According to rev-vdW-DF2, ZrMoS4 (space group #10) has a calculated density of 4.510 g/cm³, an avg. NN distance rNN of 2.466 angstrom, a length of lattice vector a of 5.776 angstrom, a lattice constant b of 3.400 angstrom, a unit-cell edge length c of 5.913 angstrom and a conventional unit cell angle β of 90.23 deg.
According to GGA-PBE, Hg4SbB3O10 (space group #8) has a calculated density of 6.665 g/cm³, an avg. NN distance rNN of 1.613 angstrom, a length of lattice vector a of 7.893 angstrom, a lattice constant b of 16.07 angstrom, a unit-cell edge length c of 4.498 angstrom and a conventional unit cell angle β of 102.7 deg.
At the r²SCAN level, Ga3P2Sb (space group #10) shows a calculated density of 5.684 g/cm³, an avg. NN distance rNN of 2.596 angstrom, a length of lattice vector a of 6.499 angstrom, a lattice constant b of 3.742 angstrom, a unit-cell edge length c of 9.440 angstrom and a conventional unit cell angle β of 90.01 deg.
At the DFT-LDA level, YFeO3 (space group #167) shows a calculated density of 6.531 g/cm³, an avg. NN distance rNN of 1.948 angstrom, a length of lattice vector a of 5.296 angstrom, a unit-cell edge length c of 12.10 angstrom and a mean distance between the iron site and the 6 closest atoms of 1.888 angstrom. When YFeO3 (perovskite, Pnma) is measured, the density is 5.667 g/cm³ (from unit-cell volume).
At the r²SCAN level, antifluorite Mg2Sn (space group Fm-3m) shows a calculated density of 3.595 g/cm³, an avg. NN distance rNN of 2.928 angstrom, a length of lattice vector a of 6.761 angstrom and a mean distance between the tin site and the 8 closest atoms of 2.928 angstrom. In experiments on it, the density is 3.53 g/cm³ (antifluorite) and a = 6.76 Å (cF12).
According to DFT-LDA, PdSb2 (space group Pa-3) has a calculated density of 8.802 g/cm³, an avg. NN distance rNN of 2.655 angstrom, a length of lattice vector a of 6.416 angstrom and a mean distance between the palladium site and the 6 closest atoms of 2.655 angstrom. In experiments on PdSb2 (Pa-3), the density is 8.625 g/cm³ (pyrite, 298 K) and a = 6.45 Å (C2 (pyrite type), diffraction).
According to GGA-PBE, HfSnO4 (space group I41md) has a calculated density of 7.854 g/cm³, an avg. NN distance rNN of 2.093 angstrom, a length of lattice vector a of 6.860 angstrom, a unit-cell edge length c of 6.492 angstrom and a mean distance between the tin site and the 6 closest atoms of 2.100 angstrom.
At the GGA-PBE level, MgCdCa2O4 (space group #156) shows a calculated density of 3.785 g/cm³, an avg. NN distance rNN of 2.180 angstrom, a length of lattice vector a of 3.913 angstrom, a unit-cell edge length c of 18.59 angstrom and a mean distance between the calcium site and the 4 closest atoms of 2.287 angstrom.
According to GGA-PBEsol, dhcp Fe (space group P63/mmc) (remark: doubtful) has a calculated density of 9.428 g/cm³, an avg. NN distance rNN of 2.394 angstrom, a length of lattice vector a of 2.416 angstrom, a unit-cell edge length c of 7.780 angstrom and a mean distance between the iron site and the 12 closest atoms of 2.405 angstrom. When Fe (α (bcc), Im-3m) is measured, the density is 7.88 g/cm³ (293 K).
At the GGA-PBEsol level, Ga3PAs2 (space group #44) shows a calculated density of 4.960 g/cm³ and an avg. NN distance rNN of 2.388 angstrom.
At the GGA-PBEsol level, Ba2TiSnO6 (space group #225) (-1.2% (001) biaxial strain) shows a calculated density of 6.836 g/cm³, an avg. NN distance rNN of 2.142 angstrom, a minimum first-shell coordination distance d_min of O of 1.947 angstrom, a longest O bond length in the first coordination shell of 2.091 angstrom and an out-of-plane strain ε⊥ for the (001) orientation of 0.837 %.
At the GGA-PBEsol level, GaBN2 (space group P3m1) shows a calculated density of 5.269 g/cm³, an avg. NN distance rNN of 1.651 angstrom, a length of lattice vector a of 2.873 angstrom, a unit-cell edge length c of 4.784 angstrom and a mean distance between the boron site and the 4 closest atoms of 1.681 angstrom.
At the DFT-LDA level, TiNbO4 (space group P-4m2) shows a calculated density of 5.823 g/cm³, an avg. NN distance rNN of 1.958 angstrom, a length of lattice vector a of 3.427 angstrom, a unit-cell edge length c of 4.972 angstrom and a mean distance between the titanium site and the 4 closest atoms of 1.959 angstrom.
At the GGA-PBEsol level, B2 RuAl (space group Pm-3m) (+2% biaxial strain in the (001) plane) shows a calculated density of 7.898 g/cm³, an avg. NN distance rNN of 2.596 angstrom, a minimum first-shell coordination distance d_min of Al of 2.596 angstrom, a longest Al bond length in the first coordination shell of 2.596 angstrom and an out-of-plane strain ε⊥ for the (001) orientation of -1.865 %. Experiment gives unstrained RuAl (B2, Pm-3m) a density of 7.95 g/cm³.
At the rev-vdW-DF2 level, B1 SnC shows a calculated density of 7.916 g/cm³, an avg. NN distance rNN of 2.393 angstrom, a length of lattice vector a of 4.787 angstrom and a closest interatomic contact involving tin of 2.393 angstrom.
According to GGA-PBEsol, CuZnAs (space group #216) (+2% (001) biaxial strain) has a calculated density of 6.856 g/cm³, an avg. NN distance rNN of 2.523 angstrom, a minimum first-shell coordination distance d_min of As of 2.523 angstrom, a longest As bond length in the first coordination shell of 2.523 angstrom and an out-of-plane strain ε⊥ for the (001) orientation of -3.422 %.
At the GGA-PBEsol level, CdZn7O8 (space group Amm2) shows a calculated density of 5.928 g/cm³, an avg. NN distance rNN of 1.979 angstrom, a length of lattice vector a of 3.249 angstrom, a lattice constant b of 13.05 angstrom, a unit-cell edge length c of 9.227 angstrom and a mean distance between the cadmium site and the 4 closest atoms of 2.166 angstrom.
According to GGA-PBEsol, cubic CaF2 (-2.4% (001) biaxial strain) has a calculated density of 3.374 g/cm³, an avg. NN distance rNN of 2.320 angstrom, a minimum first-shell coordination distance d_min of Ca of 2.320 angstrom, a longest Ca bond length in the first coordination shell of 2.320 angstrom and an out-of-plane strain ε⊥ for the (001) orientation of 1.442 %. In experiments on unstrained CaF2 (Fm-3m), the density is 3.18 g/cm³ (natural).
According to GGA-PBEsol, LaFeO3 (space group #221) has a calculated density of 7.307 g/cm³, an avg. NN distance rNN of 2.061 angstrom, a length of lattice vector a of 3.807 angstrom and a closest interatomic contact involving iron of 1.903 angstrom. In the lab, LaFeO3 (orthorhombic perovskite, Pbnm, Pnma) shows a density of 6.705 g/cm³ (powder, XRD Rietveld refinement).
At the GGA-PBEsol level, D019 Ti3Sn (space group P63/mmc) shows a calculated density of 6.279 g/cm³, an avg. NN distance rNN of 2.881 angstrom, a length of lattice vector a of 5.837 angstrom, a unit-cell edge length c of 4.702 angstrom and a mean distance between the titanium site and the 12 closest atoms of 2.903 angstrom. In experiments on it, the density is 6 g/cm³ and a = 5.93, c = 4.77 Å (DO19).
At the GGA-PBEsol level, L11 NiCu (space group #166) shows a calculated density of 9.432 g/cm³, an avg. NN distance rNN of 2.472 angstrom, a length of lattice vector a of 2.472 angstrom, a unit-cell edge length c of 12.20 angstrom and a mean distance between the copper site and the 12 closest atoms of 2.478 angstrom.
At the GGA-PBEsol level, fcc Ir (space group Fm-3m) shows a calculated density of 22.74 g/cm³, an avg. NN distance rNN of 2.708 angstrom, a length of lattice vector a of 3.829 angstrom and a mean distance between the iridium site and the 12 closest atoms of 2.708 angstrom. In experiments on it, the density is 22.4 g/cm³ (from specific gravity) and a = 3.82 Å (fcc).
According to GGA-PBE, Na2LiClBr2 (space group P3m1) has a calculated density of 2.887 g/cm³, an avg. NN distance rNN of 2.837 angstrom, a length of lattice vector a of 4.054 angstrom, a unit-cell edge length c of 10.03 angstrom and a mean distance between the lithium site and the 6 closest atoms of 2.766 angstrom.
According to r²SCAN, TaOTe (space group Cmmm) has a calculated density of 9.672 g/cm³, an avg. NN distance rNN of 2.308 angstrom, a length of lattice vector a of 6.773 angstrom, a lattice constant b of 9.944 angstrom, a unit-cell edge length c of 3.309 angstrom and a mean distance between the tellurium site and the 3 closest atoms of 2.756 angstrom.